Q: What does LDA (VWN) give for FeMgSe (space group P-3m1)?
A: The near-Fermi-level density of states (DOS, window half-width ≈ 0.2 eV) is 0.731 states/eV per atom, the electron spin polarization in an energy window around EF is -65.98 % and the largest atomic spin magnetic moment is 2.189 Bohr magnetons.